Calculated properties

Q: What does PBE0@PBE give for the (010) GaAlN₂ surface (Pmc2₁) (slab thickness = 10.9 Å)?
A: The calculated smallest direct gap is 4.395 eV.

Q: What does DFT (PBE) give for Ba₂Sn₅Ge (Amm2) (remark: doubtful: it includes the strain energy of another functional's geometry)?
A: The formation energy is -0.42 eV/atom.

Task: estimate the DFT (PBE) result for a (001) slab of molybdenum disilicide (~8 Å thick) (remark: doubtful).
Answer: density of states within about 0.2 eV of the Fermi level 0.465 states/eV per atom

Q: What does HSE06@PBE give for a (0001) slab of magnesia (about 11 Å thick, with zinc in place of the outermost magnesium)?
A: The ionization energy is 7.20 eV.